Crystal; Space group; Functional; Remark; Result
ordered Sc0.5In0.5BN2; P4/mmm, #123; SCAN+rVV10; -; density of electronic states g(E) within roughly 0.2 eV on either side of the Fermi level 0.184 states/eV per atom
ordered CdS0.6Se0.4; Immm, #71; TM; doubtful: the gap is so narrow that the bands may be crossed or inverted; computed bandgap energy 0.11 eV
ScCdIn2; P4/mmm, #123; MACE-MPA-0 (machine-learned potential); -; bulk modulus B_0 58 GPa
C5H4N2Se2; P21/m; PBEsol+D3(BJ); -; computed bandgap energy 0.00 eV